First-principles data

Formula & Symmetry & System & Method & Remark & E$_{vac}$ − E$_{F}$ [eV] \\
\hline
CuIr & - & (110) surface slab, approximately 8 Å in thickness, {110}-oriented with respect to the parent tetragonal axes & HSE06 & - & 5.10 \\
Co$_{3}$Si(100) surface & I4/mmm & 5.3 Å thick & PBEsol & - & 4.93 \\
BaMgGaSn2 & I-4m2 & (100) surface, 4.7 Å film & MS0 & - & 3.20 \\
Cu$_{4}$PdY$_{5}$(110) surface & P4/mmm & 9.7 Å thick & r2SCAN+D3(BJ) & - & 3.23 \\
AlNiScN(100) surface & P4/nmm & 9.9 Å thick & PBEsol & - & 3.68 \\
SnGa$_{2}$ZnSr(100) surface & Imm2 & 4.5 Å thick & r2SCAN & - & 3.87 \\
Ti$_{4}$C$_{2}$AsP(11$\bar{2}$0) surface & P$\bar{6}$m2 & 6.3 Å thick & PBEsol & - & 3.97 \\
ScAuAgGa & F-43m & (110) surface, 6.9 Å film & r2SCAN & doubtful: the cells may differ in a second way, such as a distortion that only some of them made, so their differences needn't come from the stated change & 4.15 \\
AuPtHf$_{2}$ & - & (001) surface slab, ≈13-Å-thick layer with the outermost Hf substituted by Zr, indices in the ordered crystal's lattice basis & r2SCAN & - & 2.86 \\
AuCaSr$_{2}$(010) surface & Pnma & 10.3 Å thick & v2-sregTM & - & 2.66 \\
AuAsTe(100) surface & C2/m & 11.8 Å thick & HSE06 & - & 4.76 \\
SnWS$_{4}$ & Pmmn & freestanding sheet, thickness of 2 layers & HISS & - & 6.36 \\